Simulation summary

At the PBEsol, from the elastic constants level, L12 TaCo3 shows a compressional wave speed in the polycrystal of 6.11 km/s, a polycrystalline shear wave velocity vs of 3.46 km/s and a Debye temperature θD calculated from elastic constants of 504 K.